PZT 50/50 [R3m], Cr substituting for Pb (Cr_Pb), lattice site of multiplicity 3 and Wyckoff letter a, bonded to 9 O, bond lengths averaging 2.77 Å; HSE06; nearest-neighbour Cr–O distance, charge state -1: 2.00 Å; Cr displacement from the ideal lattice site, charge state -1: 1.32 Å; nearest-neighbour Cr–O distance, charge state -2: 2.07 Å; Cr displacement from the ideal lattice site, charge state -2: 0.70 Å